DFT results

formula & space group & case & method & remark & result \\
\hline
monoclinic ZrO$_{2}$ & - & Sc–Cl complex (Sc$_\text{Zr}$–Cl$_\text{O}$), charge +1, spin 1/2, on the O site with 3 Zr at a mean 2.09 Å, about C1 symmetry, nucleus: Zr with 6 O at 2.03 to 2.28 Å and 1 Cl at 2.54 Å, 4.92 Å from the atom with the most spin & HSE06 & this charge is never the stable one; the isotropic part lacks core polarization & b(⁹¹Zr) (axial hf coupling, A∥ = a + 2b) -3.21 MHz \\
additional Cl atom in a-Ru$_{70}$Ta$_{30}$ & - & in one cell, at the most stable site, with nearby atoms Ru 2.30, Ru 2.35, Ru 2.41, Ta 2.51, Ta 2.59, Ru 2.74, Ta 3.00, Ta 3.06 Å away, without zero-point energy & RPBE on rescaled r2SCAN geometries & not checked against measurements; a most stable site has a host atom moved to another place, and a lower one may have been missed; a learned potential made the glass & solution energy per atom at the most stable site relative to Cl$_{2}$ gas 1.81 eV \\
YAl3N4 & Cm & P on Al's site, an ordered alloy, on the 2a site with 4 N neighbours at a mean 1.96 Å & r2SCAN & a lower state may be missing & no. of unpaired electrons for defect charge -3 1 \\
the (0001) surface of wurtzite (P63mc) GaN & - & with water at a chemical potential of -1.5 eV from a free molecule's energy at 0 K, lowest termination found, mean of both sides, with OH⁻ added on the polarization's positive face and H⁺ added on its negative one & r2SCAN+rVV10 & not checked against measurements & areal density of H2O 4.3 H2O per nm² \\